DFT results

Mn3Cr13 (Amm2, orthorhombic) by DFT-r2SCAN -> plasma frequency 2.90 eV, rms Fermi velocity 3.26 ×10⁵ m/s, resistivity times mean free path 20.2 ×10⁻¹⁶ Ω m², lowest plasma frequency 2.63 eV, highest plasma frequency 3.04 eV, resistivity times mean free path along best axis 18.9 ×10⁻¹⁶ Ω m²
Ru5V4Hf (P4/mmm, tetragonal) by DFT-r2SCAN -> magnetic moment 0.00 μB per atom
Ca2Pd (P-62m) by DFT-r2SCAN -> electrons per atom (filled shells, Pd 4d) 9.7, band centre from the Fermi level (filled shells, Pd 4d) -2.89 eV
SrRuF6 (P-1) by DFT-r2SCAN -> volume 12.8 Å³ per atom
IrHgTlF6 (P-31c, trigonal) by DFT-r2SCAN -> distance to the next valence band 0.00 eV
ScAg6F12 (R-3, rhombohedral) by DFT-HSE06 -> calculated band gap 0.22 eV
PdAgAsO6 (P-31c, trigonal) by DFT-r2SCAN -> Neel temperature 327 K, mean field temperature 391 K, Curie Weiss temperature -191 K, magnon bandwidth 132 meV, fastest magnon speed 61 km/s, slowest magnon speed 50 km/s
Zn2La6C (P21/c, monoclinic) by DFT-r2SCAN -> magnetic moment 0.04 μB per atom